Simulation summary

| Compound | Case | Theory | Minimum N(molecule)–W(surface) distance [Å] | Minimum Mo(molecule)–W(surface) distance [Å] | Height of the precursor's Mo relative to the undisturbed layer's topmost non-H atom [Å] | net molecular charge in the adsorbed state (Bader partitioning) [e] |
|---|---|---|---|---|---|---|
| bare W(110) surface | tetrakis(dimethylamido)molybdenum adsorbed on a full inhibitor layer of (dimethylamino)trimethylsilane (bound by SiMe3(NMe2) → SiC5H14N* + ½ H2; 2.0 per nm²), less one molecule per cell,, 1.48 nm² of surface per supercell | r2SCAN+rVV10 | 2.16 | 2.69 | -2.6 | -0.84 |